First-principles data

rhombohedral copper scandium oxide by r²SCAN → VB1–VB2 splitting 0.55 eV
Li3BiMg2O6 (C2/m) by r²SCAN → VB1–VB2 splitting 0.08 eV
YAgSe<sub>2</sub> (Cm, #8) by r²SCAN → VB1–VB2 splitting 0.15 eV
metaarsenic acid (HAsO<sub>3</sub>) (P2<sub>1</sub>/c, #14) by r²SCAN+rVV10 → VB1–VB2 splitting 0.00 eV
Rb<sub>3</sub>Ho<sub>2</sub>YSe<sub>6</sub> (C2/m, #12) by r²SCAN+rVV10 → VB1–VB2 splitting 0.00 eV
Y2Se2S (Immm) by r²SCAN+rVV10 → VB1–VB2 splitting 0.16 eV
RbLuMgSe<sub>3</sub> (Cmcm, #63) by r²SCAN+rVV10 → VB1–VB2 splitting 0.00 eV
Rb<sub>2</sub>CuSbCl<sub>6</sub> (Fm-3m, #225) by r²SCAN+rVV10 → VB1–VB2 splitting 0.57 eV
KMoO<sub>2</sub>(PO<sub>4</sub>) (Fddd, #70) by r²SCAN → VB1–VB2 splitting 0.00 eV
Sr<sub>3</sub>B<sub>2</sub>N<sub>4</sub> (P2<sub>1</sub>2<sub>1</sub>2<sub>1</sub>, #19) by r²SCAN → VB1–VB2 splitting 0.00 eV
LiBiW<sub>2</sub>O<sub>8</sub> (P2/c, #13) by r²SCAN → VB1–VB2 splitting 1.28 eV
ordered K<sub>0.5</sub>Na<sub>0.5</sub>BCl<sub>4</sub> (R-3, #148) by r²SCAN+rVV10 → VB1–VB2 splitting 0.00 eV
ordered RbTe<sub>0.5</sub>S<sub>0.5</sub> (Pnma, #62) by r²SCAN+rVV10 → VB1–VB2 splitting 0.15 eV
Sr<sub>4</sub>As<sub>3</sub> (Pbam, #55) by r²SCAN+rVV10 → VB1–VB2 splitting 0.10 eV
Tl3Pr2TmTe6 (C2/m) by r²SCAN+rVV10 → VB1–VB2 splitting 0.89 eV
Rb2ZrW3O12 (R-3m) by r²SCAN → VB1–VB2 splitting 0.00 eV